First-principles data

Task: estimate the ωB97M-V/SMD//B3LYP-D4 result for the solution-phase reaction Si(OH)3(OCH3) + H2O → CH3OH + Si(OH)4 (solvent: water) (undissociated molecules at 1 mol/L in pure water, no explicit solvent) (remark: checked against only a few measurements).
Answer: Gibbs energy of reaction at 25 °C -9.3 kJ/mol and electronic energy of reaction 1.3 kJ/mol

Q: What does RPBE on rescaled r²SCAN geometries give for a neutral iridium vacancy defect in iridium monosilicide (Pnma, No. 62) (removed Ir referred to the pure element) (remark: not checked against measurements)?
A: The formation energy is 1.7 eV.

Q: What does ωB97X-D3(BJ) give for the transition state of the gas-phase reaction Si(CH3)2(N(CH3)2)2 + cyclo[NHSiH2NHSiH2] → Si(CH3)2(N(CH3)2)(NHSiH2NHSiH2N(CH3)2) (singlet path; second reactant: a molecular model of a silazane ring of two Si; surface modeled: silicon nitride)?
A: The magnitude of the imaginary frequency is 160 cm-1 and the total Hirshfeld charge on the first reactant's atoms is 0.10 e.

Q: What does r²SCAN-D4//ωB97X-D3(BJ) give for the gas-phase dissociation CFClBr → CFCl + Br (remark: not checked against measurements)?
A: The bond dissociation energy at 0 K is 2.18 eV.

Q: What does rev-vdW-DF2 give for R-stacked bilayer MoSe2 sliding from the AbA BcB to the AbA CaC configuration (under a vertical pressure of 2 GPa, sites lettered from the bottom, anions in capitals) (remark: not checked against measurements; sensitive to the choice of valence shells)?
A: The sliding barrier is 30.85 meV per unit cell, the sliding barrier per area is 3.283 meV/Å² and the peak interlayer shear stress is 870 MPa.

Task: estimate the r²SCAN-D4//ωB97X-D3(BJ) result for the gas-phase dissociation ZnEt(iPr) → Zn(iPr) + C2H5 (remark: not checked against measurements).
Answer: bond dissociation energy at 0 K 2.47 eV

Task: estimate the rev-vdW-DF2 result for an ordered monolayer of the sulfonic acid C12H26O3S (R-SO3H → RSO3* + H*, R = dodecyl, H* on a surface anion) on bare Cu2O(111) surface (4.84 molecules per nm², 3 per cell) (remark: a non-stoichiometric surface may be more stable; not every molecule is bonded to the surface; protons moved, so the layer isn't quite the equation's product; includes a rearrangement of the surface).
Answer: number of gauche bonds in the tails 0 per cell, mean number of bonds to the surface 0.67 per molecule and mean bond length from the molecule's O to the surface's Cu 1.88 Å

Q: What does r²SCAN+rVV10 give for a full inhibitor layer of ethanethiol (bound by EtSH → C2H5S* + ½ H2) on clean Ru(0001) surface (1.57 nm² cell, 6.3 molecules per nm²)?
A: The diameter of the widest opening once the most weakly held molecule is removed is 0.7 Å, the fraction of the surface covered by the molecules' van der Waals spheres is 0.98, the diameter of the widest opening is 0.7 Å and the mean height of the molecules' top atoms above the surface is 5.3 Å.

Q: What does RPBE at r²SCAN's lattice give for the hydrogen-silver pair (H_i–Ag_Zn) in zinc(II) oxide (charge 0, Cs symmetry, local vibrational mode: the 3rd highest of 4, a bend or wag of H across its bond to O)?
A: The harmonic wavenumber is 703 cm-1.

Q: What does r²SCAN+rVV10//rev-vdW-DF2 give for CHCHCHCHC* → CHCCHCHC* + H* on Ni(111) (remark: the same calculation in rev-vdW-DF2 missed its lab check)?
A: The activation barrier from the adsorbed reactant is 0.98 eV.

Task: estimate the PBE0-D4//rev-vdW-DF2 result for solid Rh(C12H21Si)(C2H4)2 (C12H21Si has SMILES Cc1c(C)c([Si](C)(C)C)[c-](C)c1C) (molecular crystal, space group P-1, 2 formula units per primitive cell) (remark: the same calculation in rev-vdW-DF2 missed its lab check on differences between like compounds).
Answer: static sublimation energy (no vibrations) 98.6 kJ/mol, sublimation enthalpy at 298 K (estimated as the static energy minus 2RT) 93.6 kJ/mol and D4 dispersion part of the static sublimation energy 114.9 kJ/mol

Q: What does transition-state theory on rev-vdW-DF2//r²SCAN+rVV10 (no better than guessing on published processes) give for the initial uptake of HfCl4 after the inhibitor diethyl disulfide (100 Pa; a layer with a one-molecule gap in each cell wherever it stays) on clean W(110) vs. a-Si3N4 bearing 4.3 NH2/nm² and 4.3 NH/nm² (precursor at 10 Pa) (remark: this method missed its lab check on sticking probabilities; first steps on ideal surfaces, not a film's selectivity; one patch of a glass that a learned potential made; the slab has a lower form; this approach missed its lab check on selectivity; uptake on Si3N4 may be too high; uptake on W(110) is rough)?
A: The log10 of the uptake rate on W(110) over that on Si3N4 (150 °C) is -0.7, the log10 of the uptake rate on W(110) over that on Si3N4 (250 °C) is -1.3 and the log10 of the uptake rate on W(110) over that on Si3N4 (350 °C) is -1.9.

Task: estimate the LC-ωPBE-D3(BJ)/SMD//B3LYP-D4 result for the aqueous cleavage of the Si-O bond of SiF2-O in the ring SiF2O(SiH2O) (a cluster model of strained SiO2) by F⁻ (3 further explicit waters, etchant at 1 mol/L, an alternative to the lowest path found, associative path) (remark: this method missed its lab check; rough, as a constrained structure stands in for a saddle).
Answer: Gibbs energy barrier at 25 °C (largest rise from the reactants or any minimum reached first) 48.3 kJ/mol

Task: estimate the r²SCAN ΔSCF result for an In atom (with a share of the trapped electrons; neighbours O at 2.11, 2.12, 2.15 and 2.42 Å; nearest metal Zn at 2.73 Å; 1.71 Å from the defect) at an O vacancy (charge 0; the missing O was bonded to 2 In and 2 Zn; nearest metals In at 1.7 Å, Zn at 1.9 Å, In at 2.1 Å, Zn at 2.1 Å and Ga at 3.4 Å) in low-density a-InGaZnO4 (ρ = 5.24 g/cm³) (remark: not checked against measurements; a learned potential made the glass).
Answer: core-level In 3d binding-energy shift (relative to its element's mean in the defect-free film) -0.70 eV

Task: estimate the rev-vdW-DF2//r²SCAN+rVV10 result for the reaction Zr* + 4 F* + Sn(acac)2(g) → Zr vacancy + ZrF3(acac)(g) + SnF(acac)(g) at a top Zr atom (originally bonded to 6 F) on non-crystalline ZrF4 (1.39 nm² cell) (remark: r2SCAN+rVV10 missed its lab check on which materials etch; one site of one small amorphous model).
Answer: overall reaction energy per atom removed 2.01 eV

Q: What does TASK give for V_O with added Cl near the a-SiO2/a-InGaZnO4 interface (model 2) (1.7 Å into the amorphous SiO2 from interface 1) (remark: one site in one model; one charge is only metastable; a nearby site is lower; a lower state of another sort isn't counted; the same calculation in HSE06 missed its lab check)?
A: The transition level above valence band of amorphous InGaZnO4 (+1/0) is 3.09 eV.